Computed values

When OsK$_4$O$_6$ (space group No. 167) is calculated with r2SCAN, the average electron effective mass is 7.90 m0.

We ran r2SCAN on IrCdAsO$_6$ (space group No. 163) and found that its calculated E$_g$ is 0.0 eV.

When Sr6Sn2ON (space group Fm-3m) is calculated with r²SCAN+rVV10, the Re(ε) at 633 nm is 8.6 and the imaginary part of the dielectric constant at a wavelength of 633 nm is 2.1.

When SnCu$_6$Pd (space group No. 187) is calculated with r2SCAN, the Pd 4d orbital occupancy per atom is 9.5, the Pd 4d-band center vs. E$_F$ (occupied states) is -2.87 eV, the Cu 3d orbital occupancy per atom is 9.8, the Cu 3d-band center vs. E$_F$ (occupied states) is -3.06 eV, the Sn 5s orbital occupancy per atom is 1.5 and the Sn 5s-band center vs. E$_F$ (occupied states) is -8.18 eV.

When Ni$_3$Ta$_2$S$_8$ (space group No. 55) is calculated with r²SCAN + SOC, the r²SCAN energy gap with spin-orbit interaction is 0.70 eV.

We ran r2SCAN on TaTiMg (space group No. 129) and found that its plasma frequency ω$_p$ is 3.57 eV, its rms electron group velocity at E$_F$ is 3.46 ×10⁵ m/s, its interconnect figure of merit ρλ is 14.0 ×10⁻¹⁶ Ω m², its smallest principal plasma frequency is 2.73 eV, its largest principal plasma frequency is 3.92 eV and its ρλ product along the best axis is 11.5 ×10⁻¹⁶ Ω m².

When SnPdRuSc (space group No. 216) is calculated with r2SCAN (remark: elastically unstable), the volumetric mass density is 9.18 g/cm3.

We ran r2SCAN on GaPdSc$_2$ (space group No. 51) and found that its elastic modulus c$_{44}$ is -0.1 GPa, its elastic modulus c$_{55}$ is 29.8 GPa and its elastic modulus c$_{66}$ is 64.9 GPa.

We ran r2SCAN on Al$_2$YbGe$_2$ (space group No. 164) and found that its interband imaginary permittivity ε″ at 0.5 eV is 17, its interband imaginary permittivity ε″ at 0.75 eV is 12, its interband imaginary permittivity ε″ at 1 eV is 10, its interband imaginary permittivity ε″ at 1.25 eV is 7.6, its interband imaginary permittivity ε″ at 1.5 eV is 6.8 and its interband imaginary permittivity ε″ at 2 eV is 12.

When Zn$_5$Cu$_2$Y (space group No. 71) is calculated with r2SCAN, the R at λ = 450 nm is 55 %, the R at λ = 550 nm is 68 %, the R at λ = 633 nm is 75 % and the R at λ = 650 nm is 76 %.

When Al$_4$TaSc (space group No. 216) is calculated with r2SCAN, the rigidity modulus is 104 GPa, the Young's modulus of elasticity is 246 GPa, the negative ratio of transverse to axial strain is 0.18, the volumetric mass density is 5.58 g/cm3, the bulk modulus under hydrostatic loading is 127 GPa and the A$_U$ is 0.02.

When Pt$_3$Y$_8$PTe$_4$ (space group No. 166) is calculated with r²SCAN+rVV10, the mean atoms-in-molecules (AIM) basin volume for Y is 16.0 Å3, the mean atoms-in-molecules (AIM) basin volume for Pt is 35.2 Å3, the mean atoms-in-molecules (AIM) basin volume for P is 32.2 Å3 and the mean atoms-in-molecules (AIM) basin volume for Te is 40.1 Å3.